Computed values

We ran r2SCAN+D3(BJ) on AgHSe [Aem2, no. 39] (biaxial ε_∥ = +3%, (100) plane) and found that its lowest zone-center optical phonon frequency (negative if imaginary) is 47.71 1/cm. When Ta2NbIr [Fm-3m, no. 225] is calculated with HSE06 hybrid DFT, the DOS near E_F (about ±0.2 eV) is 0.217 states/eV per atom and the mean carrier speed at the Fermi energy is 3.990 10⁵ m/s. We ran MACE-MPA-0 (machine-learned potential) on Ti3Mn2Fe [P4/mmm, no. 123] (remark: without LO-TO splitting) and found that its ω_max(Γ) is 304 1/cm. We ran DFT (PBEsol) on Zr3Ni [P4/mmm, no. 123] and found that its unit-cell parameter a is 3.188 Å, its c is 7.440 Å, its density is 7.297 g/cm3 and its mean distance to the closest neighbouring atom is 2.842 Å.